First-principles data

Compound & Space group & System & Theory & Result \\
\hline
ordered Hf0.75Zr0.25Se2 & Amm2, No. 38 & - & DFT-r2SCAN & calculated band gap 0.53 eV \\
nickel monoaluminide (NiAl) & P-6m2, No. 187 & in the unit cell of AgAl & DFT-PBE & density of states within about 0.2 eV of the Fermi level 0.691 states/eV per atom; mean Fermi velocity 4.196 10⁵ m/s; largest spin moment on one atom 0.000 μB; Drude plasma energy (mean over directions) 4.988 eV; Drude plasma energy (in the basal plane) 4.091 eV; Drude plasma energy (along c) 6.417 eV \\
ordered Sn0.25Ge0.75 & P-3m1, No. 164 & - & GFN1-xTB (tight binding) & volume 26.3 Å³ per atom \\
tin antimonide (SnSb) & P63/mmc, No. 194 & - & DFT-PBE & density of states within about 0.4 eV of the Fermi level 0.458 states/eV per atom \\